Computed values

| Formula | Theory | Rh-C distance in the transition state (breaking bond) [Å] | Magnitude of the transition state's imaginary frequency (rigid slab) [cm-1] | Net Bader charge on the adsorbate in the transition state [e] | Zero-point correction to the forward barrier [eV] |
|---|---|---|---|---|---|
| reaction Rh(cyclo[CH2CH2CHCHCH2CHCHCH])(Cp)* → Rh(Cp)* + cyclo[CH2CH2CHCHCH2CHCHCH]* on Rh(211) | rev-vdW-DF2 | 2.26 | 275 | -0.26 | -0.03 |